DFT results

compound & system & method & remark & film resistivity ρ at t = 5 nm, T = 295 K [uOhm cm] & film resistivity ρ at t = 10 nm, T = 295 K [uOhm cm] & film resistivity ρ at t = 20 nm, T = 295 K [uOhm cm] & film resistivity ρ at t = 50 nm, T = 295 K [uOhm cm] \\
\hline
Laves phase Cu3Mg2Si & no grain boundaries, completely diffuse surface scattering, orientation average & PBEsol + a Boltzmann size-effect model & not checked against measurements; its bulk resistivity comes from a calculation that missed its lab check & 23.5 & 16.1 & 12.0 & 9.41 \\